First-principles data

PBE gives a (100) slab of FeB-type titanium monosilicide (16.1 Å film) a calculated electronic band gap of 0.00 eV. When bulk TiSi (Pnma) is measured, the band gap is 0 eV (metallic, no gap).
optB88-vdW gives ordered In0.75Ga0.25P0.25Sb0.25As0.5 [Pm, #6] a V/N of 29.3 A^3/atom.
PBE gives the (10-10) surface of La2Sn [P63/mmc] (9.8 Å film) an average distance from each atom to its closest neighbor of 3.182 Å, a film thickness measured between the outermost atomic centers of 8.011 Å and a shortest interatomic distance of 3.155 Å.
PBE gives a neutral titanium vacancy (6-fold site) in Ti3W3Al2C4 [P-3m1, #164] (48-atom cell, from the pure elements) a formation energy E_f of 5.62 eV.
PBEsol predicts that a neutral aluminum vacancy (site 1 of 3) in PdZnAl6 [Pmmm, #47] (32-atom cell) has an average outward displacement of the defect's nearest neighbors of -0.034 Å and a maximum atomic displacement in the host lattice of 0.087 Å.
PBE+D3(BJ) predicts that ordered Ge1.5Si1.5N4 [R-3m, #166] has a calculated widest DOS gap near the Fermi level E_F of 2.673 eV and a calculated energy gap between occupied and unoccupied states of 2.673 eV.
PBE predicts that ordered Hf0.5Zr0.5Zn [Cmm2, #35] has a V/N of 18.7 A^3/atom.
PBEsol gives a (100) slab of ordered Zr0.5Hf0.5O2 [I-4m2, #119] (8.1 Å film) an ionization potential (IP) of 6.78 eV.
PET-OMat-S (machine-learned potential) gives SnSi2Ge3 [Cmc21, #36] a formation enthalpy of 0.04 eV/atom.
rVV10 gives copper at the tin position in SnPbSeTe [R3m, #160] (1 in 7) an a-axis length of 4.452 Å, a c of 22.30 Å, an average nearest-neighbor distance at the 6-coordinate dopant site of 3.122 Å and a relative change in volume per atom of -2.252 %.
LAK predicts that a neutral tin vacancy (site 2 of 2) in tin carbide [P63mc, #186] (32-atom cell) has a largest local magnetic moment (spin contribution) of 0.419 μB.
PBEsol gives arsenic at the selenium position (next to 3 Hf) in a sheet of Hf3VSe8 (12.5% As) a workfunction of 5.56 eV.